hydroxylated α-quartz SiO2(0001) (9.7 geminal OH/nm²), surface O atom (bonded to H, and to S of the adsorbate; accepting an H bond from O, donating an H bond to O; 0.7 Å above the adsorbate-free surface's top heavy atom) beside reacted atomic S (turned into HOS (with OH from the slab, on Si)), at a coverage of 0.70/nm² / r2SCAN on r2SCAN+rVV10 geometries (remark: other products may be lower) / Bader charge of O (ground state): -1.21 e / Bader charge of O (with the core hole, counting its charge): -0.74 e
bare m-HfO2(001) surface, C atom (bonded to 3 H and N; C-N 1.46 Å; one of 2 alike) of intact adsorbed SiMe2(NMe2)2, at a coverage of 0.95/nm² / HSE06 ΔSCF on r2SCAN+rVV10 geometries (remark: its lab check passed, but had no case like this; the surface is metastable, as it has a lower form; a bond of the surface opens) / core-level C 1s binding energy (from the vacuum level of the adsorbate-free surface, calibrated to one measured line): 291.27 eV